Experimentally, unstrained ZrO2 (tetragonal, P42/nmc) has a = 3.64, c = 5.27 Å (high-temperature form) and a density of 6.1 g/cm³. With r²SCAN, we obtain for t-zirconium(IV) oxide (under uniaxial strain of +2% in the [100] direction) a lattice constant c of 5.218 Å, a density of 5.990 g/cm³, a mean distance to the nearest neighbour of 2.076 Å, a shortest distance from Zr to its first shell of neighbours of 2.066 Å, a longest distance from Zr to its first shell of neighbours of 2.097 Å and a mean transverse strain of -0.640 %.
With HISS, we obtain for ScIn$_2$S$_4$ (No. 74) a theoretical band gap of 0.00 eV.
With rMGGAC, we obtain for AgGa$_2$PTe$_2$ (No. 119) a theoretical band gap of 1.09 eV.
Calculations on Ga$_4$In$_2$PSb$_5$ (No. 156) with GGA-PBEsol yield an elastic constant C44 of 23.31 GPa, a Poisson's ratio (Hill average) of 0.278, a Vickers hardness (empirical estimate) of 3.884 GPa, a longitudinal speed of sound in a polycrystal of 3.914 km/s, a transverse speed of sound in a polycrystal of 2.170 km/s and an elastic Debye temperature of 234.0 K.
With HSE06, we obtain for NiAl$_5$ (No. 140) a theoretical band gap of 0.00 eV.
Calculations on LaCd$_2$ (No. 227) with GGA-PBEsol yield a density of states within about 0.2 eV of the Fermi level of 0.644 states/eV per atom, a shear modulus (Hill average) of 26.63 GPa, a Young's modulus (Hill average) of 69.50 GPa, an elastic constant C11 of 99.78 GPa, an elastic constant C12 of 39.26 GPa and an elastic constant C44 of 24.45 GPa.
Calculations on Ge$_3$S$_4$Te$_2$ (No. 164) (with the lattice vectors of Hf$_3$S$_4$Te$_2$) with r2SCAN+rVV10 yield a lowest optical phonon at the zone centre (negative if imaginary) of 15.56 cm⁻¹.
With HISS, we obtain for LiAg2Si (Fm-3m) (remark: without LO-TO splitting) a highest zone-center phonon frequency of 342 cm-1.
Calculations on La$_2$CoNiO$_6$ (No. 148) (under +3.6% shear between [11-20] and [1-100]) with GGA-PBEsol (remark: doubtful) yield an energy relative to the unstrained cell of 2.432 meV/atom and a shear stress of 2.045 GPa.
With r²SCAN, we obtain for Cd$_2$Si$_2$P$_3$As (No. 5) a transverse speed of sound in a polycrystal of 3.091 km/s and an elastic Debye temperature of 366.8 K.
Calculations on CuGaGe$_2$O$_6$ (No. 146) with HSE06 (remark: doubtful) yield a theoretical smallest direct gap of 1.314 eV.
With MS-B86bl, we obtain for MoCu$_2$ (No. 123) a density of states within about 0.2 eV of the Fermi level of 0.811 states/eV per atom.
With SOGGA, we obtain for LaAgZnAl$_2$ (No. 119) a density of states within about 0.2 eV of the Fermi level of 0.413 states/eV per atom.
With GGA-PBEsol, we obtain for K4SeSO6 (P3m1) (-2% biaxial strain in the (0001) plane) a theoretical smallest direct gap of 4.434 eV.
With GGA-PBEsol, we obtain for Ti$_2$MoZn$_3$ (No. 123) a resistivity times mean free path, ρλ (along c) of 15.94 10⁻¹⁶ Ω m².
Calculations on PbAg$_2$Se$_2$ (No. 164) with revTPSS (remark: doubtful: the gap is so narrow that the bands may be inverted) yield a hole mass (harmonic mean over directions) of 0.346 m_e.